DFT results

Within r²SCAN, Pd$_{3}$S$_{2}$(10$\bar{1}$0) (R32, rhombohedral) is found to have a meta-GGA (r2SCAN) adsorption energy for *S of -0.163 eV.
Within r²SCAN, ZrIr (Cmcm, orthorhombic) (remark: −2.89 eV on another face) is found to have a meta-GGA (r2SCAN) adsorption energy for *S of -2.66 eV.